## rutile GeO2 (P42/mnm) with Hf/(Hf+Ge) = 4.17% (1.5×10²¹ cm⁻³), periodic dopants in the neutral charge state, lattice vectors of the r2SCAN-relaxed undoped host, spin-orbit effects omitted
HSE06 on r2SCAN geometries results
remark: not checked against measurements
Ē_d − E_V of the lowest Hf d level in the CB: 6.10 eV
lower edge of the lowest Hf d band in the conduction band relative to the VBM: 6.10 eV
upper band edge of the lowest Hf d-like conduction-band state above the valence band maximum: 6.10 eV
occupation of the lowest conduction-band Hf d level: 0.0 %
Hf contribution to the lowest Hf d level in the conduction band: 41 %